First-principles data

We ran PBEsol+SOC on Au3Nb4 (P6/mmm) and found that its density of states N(E) averaged over approximately EF ± 0.4 eV is 0.943 states/eV per atom. We ran r2SCAN+SOC on Mo3Nb2Ta4W3 (I4/mmm) and found that its density of states N(E) averaged over approximately EF ± 0.4 eV is 0.732 states/eV per atom. We ran optB88-vdW on Hf2Mn6Ta3Zr (Cmmm) and found that its density of states N(E) averaged over approximately EF ± 0.4 eV is 0.896 states/eV per atom, its DOS spin polarization near EF is -11.55 % and its maximum site-projected spin moment is 0.178 μ_B. When HfScPdAu3 (Imm2) is calculated with vdW-DF-cx, the density of states N(E) averaged over approximately EF ± 0.4 eV is 0.348 states/eV per atom. We ran LDA on LiIrBi2O6 (R3) and found that its density of states N(E) averaged over approximately EF ± 0.4 eV is 0.466 states/eV per atom. When PdSc2Zn (P4/mmm) is calculated with LDA (VWN), the density of states N(E) averaged over approximately EF ± 0.4 eV is 0.751 states/eV per atom. We ran LDA on Co4NbTa4W2Zr (Amm2) (+0.75% (001) biaxial strain) and found that its density of states N(E) averaged over approximately EF ± 0.4 eV is 0.966 states/eV per atom. When MgMoSe4 (C2/c) is calculated with r2SCAN+rVV10, the density of states N(E) averaged over approximately EF ± 0.4 eV is 0.336 states/eV per atom. When AlC4Mo6Ru (P-6m2) (with the lattice vectors of Ti6RuAlC4) is calculated with rev-vdW-DF2, the density of states N(E) averaged over approximately EF ± 0.4 eV is 0.677 states/eV per atom. When Al2B5N6P (R3m) is calculated with PBEsol, the density of states N(E) averaged over approximately EF ± 0.4 eV is 0.046 states/eV per atom. We ran PBEsol on ordered Sc4ZrZn0.5Hg0.5 (I4/mmm) and found that its density of states N(E) averaged over approximately EF ± 0.4 eV is 1.350 states/eV per atom. When ordered Ba0.5Ca0.5AgSn (C2) is calculated with BEEF-vdW, the density of states N(E) averaged over approximately EF ± 0.4 eV is 0.341 states/eV per atom and the formation energy referenced to the Imm2 phases of BaAgSn and CaAgSn is 13.53 meV/atom. When ordered TiNbSe0.5S0.5 (Imma) is calculated with rev-vdW-DF2, the density of states N(E) averaged over approximately EF ± 0.4 eV is 0.658 states/eV per atom. We ran PBEsol on AuCo2Fe2Ti (Imm2) (remark: doubtful) and found that its density of states N(E) averaged over approximately EF ± 0.4 eV is 0.895 states/eV per atom, its DOS spin polarization near EF is -38.19 %, its arithmetic mean of the Voigt and Reuss shear moduli is 99.14 GPa, its polycrystalline Young's modulus (Hill) is 254.2 GPa, its highest zone-center phonon frequency of the computed cell is 360.1 cm^-1 and its maximum site-projected spin moment is 2.130 μ_B. When Nb2PdS4Se2 (C2/m) is calculated with HISS, the density of states N(E) averaged over approximately EF ± 0.4 eV is 0.103 states/eV per atom. We ran LDA on SrCaLa4In2N2 (I4/mmm) and found that its density of states N(E) averaged over approximately EF ± 0.4 eV is 0.600 states/eV per atom. When CrV3 (Fm-3m) is calculated with vdW-DF3-opt2, the density of states N(E) averaged over approximately EF ± 0.4 eV is 1.378 states/eV per atom and the mixing energy relative to V and Cr in the Im-3m structure is -34.22 meV/atom. We ran r2SCAN+rVV10 on InNiRhY (Imm2) and found that its density of states N(E) averaged over approximately EF ± 0.4 eV is 0.665 states/eV per atom. When B4Ca2Fe4NO (Cmmm) is calculated with r²SCAN, the density of states N(E) averaged over approximately EF ± 0.4 eV is 0.378 states/eV per atom, the DOS spin polarization near EF is -20.10 % and the maximum site-projected spin moment is 1.752 μ_B. We ran PBEsol on Co2Ir2Rh (Cmcm) and found that its density of states N(E) averaged over approximately EF ± 0.4 eV is 1.360 states/eV per atom, its DOS spin polarization near EF is -2.71 %, its arithmetic mean of the Voigt and Reuss shear moduli is 183.6 GPa, its polycrystalline Young's modulus (Hill) is 458.5 GPa, its highest zone-center phonon frequency of the computed cell is 268.6 cm^-1 and its maximum site-projected spin moment is 1.053 μ_B. When Mn2PtNi9 (P-3m1) is calculated with MN15-L, the density of states N(E) averaged over approximately EF ± 0.4 eV is 0.870 states/eV per atom, the DOS spin polarization near EF is -67.79 % and the maximum site-projected spin moment is 4.035 μ_B. When YFeB (P4/nmm) is calculated with LDA, the density of states N(E) averaged over approximately EF ± 0.4 eV is 0.923 states/eV per atom. We ran PBEsol on HfPd6Sn (Fm-3m) and found that its density of states N(E) averaged over approximately EF ± 0.4 eV is 0.194 states/eV per atom, its arithmetic mean of the Voigt and Reuss shear moduli is 83.84 GPa, its polycrystalline Young's modulus (Hill) is 219.8 GPa, its highest zone-center phonon frequency of the computed cell is 223.6 cm^-1, its formation energy referenced to the Pm-3m phases of Pd3Sn and Pd3Hf is 14.48 meV/atom and its ν (Hill average) is 0.311. We ran PBEsol on AuCuLa2Sn2Zn4 (Amm2) and found that its density of states N(E) averaged over approximately EF ± 0.4 eV is 0.416 states/eV per atom, its arithmetic mean of the Voigt and Reuss shear moduli is 33.22 GPa, its polycrystalline Young's modulus (Hill) is 87.79 GPa, its highest zone-center phonon frequency of the computed cell is 239.7 cm^-1, its ν (Hill average) is 0.322 and its longitudinal sound velocity vl (polycrystalline) is 3.893 km s⁻¹.